Computed values

Na4Ga3Ge3O12Br [P-43n], (211) surface, ending in O (out of NaGaGeO2) over half a plane of Na, half a plane of O and GaGe, from the bulk band edges / r²SCAN / electron affinity: 3.75 eV
AgSbF6 [Ia-3], Sr on Ag's site, in the growth that favours it most / r2SCAN with HSE06 band edges / formation energy with Fermi level in mid gap: -0.54 eV
tetragonal CrGaNbO6 [#102] / r²SCAN / magnetisation: 0.25 T
rhombohedral S3SbTl3 [#160], N_S center, in the growth that favours it most / r2SCAN+rVV10 with HSE06 band edges (remark: further charges may be stable) / formation energy with Fermi level at valence band top (charge +2): 2.27 eV / formation energy with Fermi level at valence band top (charge +1): 2.75 eV / formation energy with Fermi level at valence band top (charge -1): 4.22 eV